Computed values

| formula | space group | case | theory | remark | result |
|---|---|---|---|---|---|
| otherwise clean silicon (001)-(2×1) surface whose top atomic layer is germanium | - | reaction SiH2Cl* → SiHCl* + H* (decomposition of an adsorbed fragment; the group's H moves to a surface Ge atom that is three or more bonds from its site, and its Si atom bonds to a surface Ge atom that is three or more bonds from its site) at the two atoms of one dimer (Ge-SiH2Cl and Ge-Cl), 2.36 nm² cell | RPBE//r2SCAN+rVV10 | not checked against measurements | ΔE to the best-site product found -0.02 eV |
| loss of one H atom from adsorbed AlHCl2 to the Al/Co-terminated CoAl(110) surface, leaving AlCl2* and H* | - | - | RPBE//rev-vdW-DF2 | - | energy barrier for the surface reaction from the adsorbed initial state 0.02 eV; transition-state energy relative to the gas-phase reactant -1.97 eV |
| Si(111), with one OH on each top Si atom | - | recoil ejection of H from the surface, kick along the outward normal to the H atom, which has 1 H-O bond to the surface and lies 0.01 Å below the highest atom, 1.15 nm² cell at 0 K | HSE06 on r2SCAN geometries | the same calculation in r2SCAN missed its lab check on differences between elements' cohesive energies | vertical dissociation energy for removing a neutral hydrogen atom at fixed geometry 4.83 eV |
| outward diffusion of F at the Si-terminated Mo3Si(110) surface | - | 1.5 F atoms/nm², from its most stable site 2.15 to 4.3 Å deep to that up to 2.15 Å deep | r2SCAN+rVV10 + harmonic transition-state theory on rescaled rev-vdW-DF2 geometries and vibrations | not checked against measurements | log₁₀(k/s⁻¹) at 200 °C 7.4; log₁₀(k/s⁻¹) at 300 °C 8.4; log₁₀(k/s⁻¹) at 400 °C 9.0 |
| α-cristobalite SiO2(101) surface with 4.9 single silanol groups per nm² | - | O atom (in Cl3H2HfO3Si; bonded to Si and Hf) of the adsorbed product of the step Si-O-H* + HfCl4 → Si-O-HfCl3* + HCl (earlier: SiCl4 binds at O-H and loses Cl as HCl, then H2O replaces the grafted group's Cl with OH, releasing HCl (three times)), coverage 0.61 per nm² | HSE06 ΔSCF on r2SCAN+rVV10 geometries | its lab check passed, but had no case like this; the product may have lower forms | O 1s core ionization energy (relative to the vacuum level of the surface with no adsorbate, calibrated using one experimental peak) 537.24 eV; ΔE_B(O 1s) relative to the substrate line -0.71 eV |
| amorphous Hf2Si2O5N2 | - | reaction Si-N + H2O → Si-OH + H-N of one molecule with one Si-N bond, at one 1.69 Å bond picked for a low transition state, with the attacked Si bonded to 3 O and 1 N, and the leaving N to 1 Si and 3 Hf at angles of 95°, 97° and 138° to the bond | r2SCAN on r2SCAN+rVV10 geometries | barely checked against measurements; a learned potential made the glass; other bonds change too; probably about 0.2 eV too low, to judge by coupled cluster on molecules; the search is unsure in glasses with a metal; the attacked bond doesn't fully break | energy of the transition state with respect to the separated reactants (free molecule and glass) 0.30 eV |
| an extra Mg atom in amorphous Ta2N | - | relaxed from the largest voids, mean over sites | RPBE on r2SCAN geometries | the same calculation in r2SCAN missed its lab check; a learned potential made the glass; the glass settled further at some sites; single hops understate the barrier to diffusion | lowest single-hop migration barrier 1.99 eV; dissolution energy at the saddle point of the lowest-barrier hop, relative to bulk Mg 2.73 eV |
| Mo monomer on monolayer WSe2 | - | - | transition-state theory on rev-vdW-DF2 with r2SCAN+rVV10's prefactor | the same calculation in r2SCAN+rVV10 missed its lab check on barriers; only a scale, as the barrier is under 3 kT | hopping rate per path in the easiest direction at 250 °C 1.3e+11 s⁻¹; hopping rate per path in the easiest direction at 400 °C 2.2e+11 s⁻¹ |
| C located at the Σ5 (001) twist grain boundary of fcc Cu | - | one solute atom per 0.64 nm² | RPBE | the same calculation in r2SCAN missed its lab check | E_seg at the most stable segregation site, relative to an interstitial site in bulk Cu (negative if bound) -0.60 eV |
| Al2O3 film on the GaN(0001) substrate | - | mean line of the regular N atoms inside the GaN in a stack | r2SCAN ΔSCF on HSE06 geometries | one small model of the interface; the glass has partly ordered | N 1s BE referenced to the GaN VBM (calibrated to a single experimental peak) 395.74 eV |
| gas-phase ion-pair formation e⁻ + ZnEt(OH) → ZnEt⁺ + OH⁻ + e⁻ | - | - | PBE0-D3(BJ)//ωB97X-D3(BJ) | not checked against measurements | thermodynamic threshold energy at 0 K 9.56 eV |
| diamond (C) | - | nitrogen in an interstitial position, charge +1, no free-carrier scattering, 1e20 defects/cm³ | r2SCAN + T-matrix and Boltzmann transport | this method missed its lab check on dopants that give free carriers | κ_L reduction at room temperature 80 %; excess thermal resistivity at room temperature 1.7 m K/kW |
| freestanding ZrO2 membrane with (-101) faces and 8 cation layers, derived from the monoclinic P21/c polymorph | - | with 2 H2O taken up on each face per 35 Å² cell | r2SCAN+rVV10 | not checked against measurements | deviation of the cation interplanar spacing d_1,2 from its bulk value (planes indexed from the surface, averaged over the two film surfaces) -4.1 %; deviation of the cation interplanar spacing d_2,3 from its bulk value (planes indexed from the surface, averaged over the two film surfaces) 1.9 %; deviation of the cation interplanar spacing d_3,4 from its bulk value (planes indexed from the surface, averaged over the two film surfaces) 0.2 %; deviation of the cation interplanar spacing d_4,5 from its bulk value (planes indexed from the surface, averaged over the two film surfaces) 0.0 % |
| cyclo[C(C(C)(CH2))CHCC(C)CHCH] adsorbed on Ru(10-11) | - | - | rev-vdW-DF2 | - | net Bader charge of the adsorbate -1.69 e; Δφ on adsorption at 1.59 nm² per adsorbate -0.51 eV; maximum harmonic vibrational wavenumber of the adsorbate 3076 cm-1 |
| Hf(GeH3)Cl2⁺ + Cl + 2e⁻ channel in electron ionization of gaseous Hf(GeH3)Cl3 | - | - | PBE0-D3(BJ)//ωB97X-D3(BJ) | not checked against measurements | thermodynamic threshold energy at 0 K 12.69 eV |
| polar orthorhombic (Pca21) Hf0.5Zr0.5O2 with Ni on 6.25% of the cation sites and compensating vacancies on 3.12% of the O sites | - | stress-free, one quasi-random Hf15Zr15Ni2O62 cell, single domain, axis 1 the long one and 3 along the polarization as counted from fluorite | r2SCAN+rVV10 | not checked against measurements | elastic stiffness coefficient c11 (Voigt notation) 353 GPa; elastic stiffness coefficient c22 (Voigt notation) 379 GPa; elastic stiffness coefficient c33 (Voigt notation) 390 GPa; elastic stiffness coefficient c23 (Voigt notation) 133 GPa; elastic stiffness coefficient c13 (Voigt notation) 113 GPa; elastic stiffness coefficient c12 (Voigt notation) 144 GPa |
| hexagonal As7Ca2Ni12 | P-6, hexagonal | r2SCAN structure | LAK | - | a-axis ρ₀λ figure of merit in the constant-mean-free-path approximation 30.2 ×10⁻¹⁶ Ω m²; ρ₀λ product along c (constant mean free path approximation) 9.97 ×10⁻¹⁶ Ω m²; resistivity times electron mean free path (same λ for all states, from the directional mean of the conductivity) 18.0 ×10⁻¹⁶ Ω m² |
| an extra Na atom in amorphous Ta75Si25 | - | relaxed from the largest voids, mean over sites | DFT (r2SCAN) | a learned potential made the glass | Bader effective charge of Na at the easiest hop's saddle, positive for electron loss 0.70 e; V_Bader(Na) at the lowest-barrier saddle point 6.7 Å³; magnetic moment of Na at the saddle point of the jump with the lowest migration barrier 0.0 μ_B; nearest-neighbour distance of Na at the saddle point of the lowest-barrier hop 2.52 Å |
| orthorhombic Si2Ti | Fddd, orthorhombic | freestanding 0.87 nm (111) film, with a the shortest axis and c the longest, 14 atomic layers, both faces Si-terminated and cut 0.28 Å above the next Si layer, 300 K, current along [10-1] | PBEsol on rescaled r2SCAN geometries | not checked against measurements; partly reconstructed from the ideal cut | ballistic conductance per unit width 4.58 G₀/nm; specific ballistic conductance G_b/A 0.410 ×10¹⁵ S/m²; area-normalized ballistic conductance relative to bulk 0.701; electrical conductivity normalized to the bulk value for the same constant relaxation time 0.379 |
| the aqueous oxidation of the Si-Si bond of SiH2(OH)-SiH2BH3⁻ (a cluster model of boron-doped silicon) by HO2⁻ | - | 3 further explicit waters, etchant at 1 mol/L, multistep oxidation | ωB97M-V/SMD//B3LYP-D4 | this method missed its lab check; the change with temperature is unreliable; continuum solvation is poor at so high a charge | overall free-energy barrier ΔG‡ (80 °C, largest climb from the reactants or any earlier minimum) 64.7 kJ/mol; log10(k_Eyring/s⁻¹) per bond at 80 °C with 1 mol/L etchant 3.3 |
| F-covered InP(110) at a coverage of 5.4 F atoms/nm², starting from the clean surface | - | 1.47 nm² cell | r2SCAN+rVV10 | a rebuilt layer, which a real surface needn't reach; from a provisional projection | initial-state average ICOHP of the back bonds to P left unbroken, for surface In that gains 2 added F neighbors -4.53 eV; mean ICOHP of the intact In–P back bonds after modification, for surface In bonded to 2 added F -4.79 eV |
| thermal ALD of RuSi on Ru/Si-terminated CsCl-type RuSi(110) from RuCl4, then SiHCl3, then H2 | - | doses: 10 Pa for 2 s then 100 Pa for 10 s then 100 Pa for 10 s, with 5 s purges | a mean-field microkinetic model on RPBE//rev-vdW-DF2 (worse than guessing on published processes) | this model missed its lab check; growth from the precursor alone may be false; some by-products' volatility is assumed; unlimited, CVD-like growth from an endless supply of gas, off the film's composition | net Ru deposition per ALD cycle at 400 °C 1.3 atoms/nm²; net Si deposition per ALD cycle at 400 °C 0.00 atoms/nm² |
| wurtzite AlN | P63mc, hexagonal | substitutional tin impurity at the aluminum site, charge -1, no free-carrier scattering, 1e20 defects/cm³ | r2SCAN + T-matrix and Boltzmann transport | this method missed its lab check on dopants that give free carriers | average phonon-defect relaxation rate 1/τ at 2 THz, mass mismatch only 1.8 ns⁻¹; average phonon-defect relaxation rate 1/τ at 3 THz, mass mismatch only 17 ns⁻¹; average phonon-defect relaxation rate 1/τ at 4 THz, mass mismatch only 150 ns⁻¹; average phonon-defect relaxation rate 1/τ at 6 THz, mass mismatch only 150 ns⁻¹; average phonon-defect relaxation rate 1/τ at 8 THz, mass mismatch only 58 ns⁻¹; average phonon-defect relaxation rate 1/τ at 12 THz, mass mismatch only 69 ns⁻¹ |
| 4H-CSi | - | substitutional gold impurity at the silicon site, on the hexagonal site of Si, net spin 3 μB at charge 0 and 2 μB at charge -1 | DFT (r2SCAN) | this method missed its lab check | acceptor ionization energy (−1/0) 1.25 eV; trap depth E_c − E_t (−1/0) 1.36 eV |
| wz-CoO(0001) with 5.7 bridging OH nm⁻², as a model of the native oxide on cobalt | - | tricarbonyl(2,3-dimethylbutadiene)ruthenium adsorbed, 1.40 nm² cell | r2SCAN+rVV10 | - | shortest hydrogen–cobalt distance, from the molecule to the surface 2.50 Å; sum of the Bader net atomic charges over the adsorbed molecule -0.04 e |
| TiN | Fm-3m | randomly placed Cl atoms on N sites, 5.8 per 100 lattice sites, or 12% of the N sites | LDA on PBEsol geometries | - | density of states at the Fermi level 0.46 states/(eV atom) |
| aqueous cleavage of the Si-Si bond of SiH3-SiH3 (a cluster model of silicon) by F⁻ | - | 3 further explicit waters, etchant at 1 mol/L, associative path | ωB97M-V/SMD//B3LYP-D4 | this method missed its lab check | relative Gibbs energy of the pre-reactive complex (25 °C, separated reactants as zero) 29.7 kJ/mol; Gibbs free energy change at 25 °C from the separated reactants to transition state 1 (Si-F bond-forming step) 57.4 kJ/mol; relative Gibbs energy of intermediate 1 (adduct, 25 °C, separated reactants = 0) 56.5 kJ/mol; free energy of intermediate 2, with the bond cleaved and a new group on the centre, relative to the isolated reactants at 25 °C 83.8 kJ/mol; relative Gibbs energy of IM3 at 25 °C (bond broken, new group bound to the center, separated reactants = 0) 76.8 kJ/mol; G(TS4) − G(separated reactants) for H transfer at 25 °C 86.0 kJ/mol |
| gas-phase reaction SnH2 → SnH + H | - | - | a collision-limit estimate on PBE0-D3(BJ) | not checked against measurements; spin-orbit coupling is treated only roughly | log10 of an upper bound on the high-pressure rate constant in s⁻¹ at 200 °C -11.2; log10 of an upper bound on the high-pressure rate constant in s⁻¹ at 300 °C -6.5; log10 of an upper bound on the high-pressure rate constant in s⁻¹ at 400 °C -3.2 |
| polar α-In2Se3-type monolayer Ga2Se3 covered with a monolayer of GaSe | - | 1×1 on 1×1 cells, the polar layer strained to fit, the polar layer's dipole away from GaSe, which lies on its sixfold side | rev-vdW-DF2 with spin-orbit coupling | not checked against measurements | ΔE_v (GaSe edge minus polar-layer edge) 0.230 eV; vacuum-aligned VBM of GaSe (vacuum taken below the polar layer) -4.798 eV |
| freestanding HfO2 membrane with (112) faces and 8 cation layers, derived from the tetragonal P42/nmc polymorph | - | indexed on a 3.6 × 3.6 × 5.2 Å cell, at -3% biaxial strain, bare | r2SCAN on r2SCAN+rVV10 geometries | not checked against measurements; it may have no barrier to the lower form; only metastable | E_surf (mean of both faces, relative to the equally strained crystal) 1.68 J/m2; E − E_bulk(monoclinic P21/c, unstrained) 667.7 meV per cation; absolute electrostatic potential energy difference between the vacuum regions on either side of the slab 0.00 eV |
| the reactant complex of the gas-phase ligand exchange ScBr3 + Si2H6 → ScHBr2 + SiH3SiH2Br | - | singlet | ωB97M-V//ωB97X-D3(BJ) | not checked against measurements | enthalpy relative to the separated reactants at 298 K -47.2 kJ/mol |
| amorphous Ga-Zn oxide (Ga:Zn = 2:1) | - | Ga atom (neighbours O at 1.83, 1.84 and 1.97 Å; nearest metal Zn at 2.70 Å; 1.96 Å from the defect) with the most spin in its sphere at an O vacancy (charge +1; the missing O was bonded to 3 Ga; nearest metals Ga at 1.5 Å, Ga at 2.0 Å, Ga at 2.9 Å, Zn at 3.4 Å and Ga at 3.5 Å) | DFT (r2SCAN) | a learned potential made the glass; this form is never the stable one in HSE06 | s-orbital spin population in the atom's PAW sphere 0.057 electrons; p-orbital spin population in the atom's PAW sphere 0.089 electrons; l = 2 spin population in the atom's PAW augmentation sphere 0.012 electrons |